Crystal, Symmetry, Theory, Remark, Result, experiment
AlNiCoV, No. 216, r2SCAN meta-GGA, -, mean Bader basin volume (V) 9.9 Å³; mean Bader basin volume (Co) 15.8 Å³; mean Bader basin volume (Ni) 16.1 Å³; mean Bader basin volume (Al) 6.1 Å³, -
Rh8GeSb2, No. 71, r2SCAN meta-GGA, -, interband ε2 (3 eV) 16; interband ε2 (5 eV) 7.0, -
Ca2RuGa, R3m, r2SCAN+rVV10, -, permittivity at 633 nm (ε1) -7.3; permittivity at 633 nm (ε2) 18, -
W2PrNaO8, No. 12, r2SCAN meta-GGA, -, mean electron effective mass 2.20 electron masses, -
ZrNi2Ga5, I4/mmm, r2SCAN meta-GGA, -, mean Bader charge (Zr) 1.28 e; mean Bader charge (Ni) -0.39 e; mean Bader charge (Ga) -0.10 e, -
RhCuF6, No. 163, r2SCAN meta-GGA, -, elastic constant (C11) 109 GPa; elastic constant (C12) 41.6 GPa; elastic constant (C13) 58.9 GPa; elastic constant (C33) 138 GPa; elastic constant (C44) 58.3 GPa; elastic constant (C15) 4.0 GPa, -
Sc2S3, No. 166, r2SCAN+rVV10, elastically unstable, density 2.75 g/cm³, Sc2S3 (Fddd): density = 2.91 g/cm³
Ga3Zn3Hf2, No. 47, r2SCAN meta-GGA, -, nearest neighbours (Zn–Zn) 2.77 Å; nearest neighbours (Zn–Ga) 2.79 Å; nearest neighbours (Hf–Ga) 2.80 Å, -
Ba3Zr2Se7, I4/mmm, r2SCAN+rVV10, -, "electrons per atom (filled shells, Ba 5p) 6.0; band centre from the valence band top (filled shells, Ba 5p) -13.12 eV; electrons per atom (filled shells, Zr 4d) 2.8; electrons per atom (filled shells, Se 4p) 5.0; band centre from the valence band top (filled shells, Se 4p) -2.19 eV", -
MnSc2Ge2, No. 127, r2SCAN meta-GGA, -, mean interband ε2 from 800 to 2500 nm 26, -
ThMgZn4, P6/mmm, r2SCAN meta-GGA, -, field gradient Vzz (Th) -3.41 ×10²¹ V/m²; field gradient's asymmetry (Th) 0.00; quadrupole coupling size (Th) 256 MHz; highest NQR line (Th) 76.9 MHz; field gradient Vzz (Mg) -0.86 ×10²¹ V/m²; field gradient's asymmetry (Mg) 0.00, -
Sn4In3MgBa2, No. 115, r2SCAN meta-GGA, -, shear modulus 13.2 GPa; Young's modulus 35.6 GPa; Poisson ratio 0.35; density 5.95 g/cm³; hydrostatic bulk modulus 40.6 GPa; universal anisotropy index 1.6, -
BaAu5Ga2, Immm, r2SCAN meta-GGA, -, quadrupole coupling size (Ga) 36.9 MHz; highest NQR line (Ga) 19.3 MHz, -
Cs2PuO2Cl4, C2/m, r2SCAN+rVV10 shifted to the HSE06 gap, -, onset of direct absorption at 1 per μm 2.92 eV; calculated onset above band gap 0.20 eV; onset of direct absorption at 10 per μm 3.78 eV; direct absorption at 589 nm 0.00 per μm; efficiency of an ideal solar cell 0.5 μm thick by direct absorption 3.7 %, -
Sc3AsTe3, P63/m, r2SCAN+rVV10, -, reflectance (450 nm) 37 %; reflectance (550 nm) 38 %; reflectance (633 nm) 35 %; reflectance (650 nm) 35 %, -
PdZr4Mg, No. 123, r2SCAN meta-GGA, -, formation energy -0.2 eV per atom, -
AlZn3La3, No. 12, r2SCAN meta-GGA, -, elastic constant (C11) 82.0 GPa; elastic constant (C12) 39.6 GPa; elastic constant (C13) 26.6 GPa; elastic constant (C22) 87.0 GPa; elastic constant (C23) 21.9 GPa; elastic constant (C33) 86.9 GPa, -
RhPmTeO6, No. 163, r2SCAN meta-GGA, -, formation energy -1.9 eV per atom, -
GaIrLa, No. 189, r2SCAN meta-GGA, -, colour CIELAB (L*) 76; colour CIELAB (a*) 2; colour CIELAB (b*) -3; colour CIELAB (C*) 3, -
Zr2Ge, No. 139, r2SCAN meta-GGA, -, interband ε2 (0.5 eV) 57; interband ε2 (0.75 eV) 42; interband ε2 (1 eV) 28; interband ε2 (1.25 eV) 24; interband ε2 (1.5 eV) 26; interband ε2 (2 eV) 21, -
RuCuLi2F8, No. 65, r2SCAN meta-GGA, -, net magnetic moment 0.0 μB per atom, -
Au4Y3, No. 148, r2SCAN meta-GGA, "metallic, and in good metals electrons carry most of the heat", bulk over shear modulus 3.04; longitudinal sound speed 3.51 km/s; transverse sound speed 1.68 km/s; mean sound speed 1.89 km/s; Debye temperature 200 K; minimum lattice thermal conductivity 0.48 W/(m K), -
ordered CsK0.5Na0.5Te, No. 72, r2SCAN+rVV10, -, "electrons per atom (filled shells, Cs 5p) 6.0; band centre from the valence band top (filled shells, Cs 5p) -8.49 eV; electrons per atom (filled shells, K 3p) 6.0; band centre from the valence band top (filled shells, K 3p) -13.63 eV; electrons per atom (filled shells, Te 5s) 1.8; band centre from the valence band top (filled shells, Te 5s) -8.99 eV", -
ZnCuCoZr2, No. 11, r2SCAN meta-GGA, -, mean Bader basin volume (Zr) 15.2 Å³; mean Bader basin volume (Co) 16.7 Å³; mean Bader basin volume (Cu) 18.3 Å³; mean Bader basin volume (Zn) 15.8 Å³, -
Y2SiS5, No. 14, r2SCAN meta-GGA, -, energy above hull 34 meV/atom; cohesive energy 5.22 eV/atom; density 3.60 g/cm³, -
AlGa6Y2, No. 164, r2SCAN meta-GGA, -, volume 19 Å³ per atom, -
In2Ba4Se2S5, No. 127, r2SCAN+rVV10, -, formation energy -1.9 eV per atom, -
CoSc2As, No. 11, r2SCAN meta-GGA, -, volume 17 Å³ per atom, -
Zn2Zr6Sc, No. 12, r2SCAN meta-GGA, -, states at the Fermi level 0.88 per eV per atom, -
Zn3AuPt2Hf3, No. 189, r2SCAN meta-GGA, -, bulk modulus 160 GPa, -
UPaO5, No. 15, r2SCAN meta-GGA, -, volume 16 Å³ per atom, -
Nd4N2Te3, No. 62, r2SCAN+rVV10 shifted to the HSE06 gap, -, refractive index at long wavelengths 2.86; electronic permittivity 8.20; refractive index at 589 nm 3.35; birefringence at long wavelengths 0.157; birefringence at 589 nm 0.504; onset of direct absorption at 1 per μm 1.90 eV, -